Simulation summary

TASK run on (100) BaSr3Sb2O surface (I4mm), d_slab = 12.4 Å finished: E_vac − E_VBM = 1.72 eV
HSE06+D3(BJ) run on PVS4 (C2/m), atomically thin sheet, 2L (remark: doubtful) finished: E_vac − E_VBM = 6.27 eV
DFT-HSE06 run on SnGe2 (I-4m2), (100) surface, 6.3 Å film, hydrogen-capped finished: E_vac − E_VBM = 4.82 eV
sX-LDA run on (101) Rb2OsO4 surface (I-42m), d_slab = 15.2 Å finished: E_vac − E_VBM = 4.88 eV
DFT-HSE06 run on (100) Cs2BaI4 surface (C2/m), d_slab = 13.4 Å finished: E_vac − E_VBM = 6.22 eV
DFT-PBEsol run on (010) FeBi2F8 surface (C2/m), d_slab = 3.7 Å finished: E_vac − E_VBM = 4.11 eV
HLE16 run on (010) SrCa4O5 surface (C2/m), d_slab = 5.1 Å finished: E_vac − E_VBM = 3.91 eV
N12 run on GaAlBi2 (R3m), (11-20) surface, 11.2 Å film finished: E_vac − E_VBM = 3.82 eV
DFT-PBEsol run on (11-20) Ga4AlN2P3 surface (R3m), d_slab = 7.2 Å finished: E_vac − E_VBM = 5.44 eV
DFT-HSE06 run on (010) TiVO4 surface (Imm2), d_slab = 7.5 Å finished: E_vac − E_VBM = 5.79 eV
rSCAN run on (11-20) LiAuH2 surface (R-3m), d_slab = 11.0 Å finished: E_vac − E_VBM = 5.08 eV
DFT-r2SCAN run on Ba2TiS3Se (Immm), (010) surface, 4.9 Å film finished: E_vac − E_VBM = 4.71 eV
DFT (LDA) run on (11-20) BeHgS2 surface (R3m), d_slab = 5.6 Å finished: E_vac − E_VBM = 6.09 eV
r²SCAN+D3(BJ)-ATM run on La2RuAlO6 (R-3), (11-20) surface, 11.1 Å film finished: E_vac − E_VBM = 4.33 eV
DFT (LDA) run on (100) Pb5Se4Te surface (Immm), d_slab = 8.7 Å finished: E_vac − E_VBM = 4.70 eV
DFT-r2SCAN run on (100) SnGe3 surface (C2), 10.4 Å film with H-terminated surfaces finished: E_vac − E_VBM = 4.51 eV